AuAgCs2I3Cl3 (Amm2), 67% unlike-species pairs, Amm2 ordering
functional: PBEsol+D3(BJ)
remark: doubtful
average electron effective mass: 0.51 m₀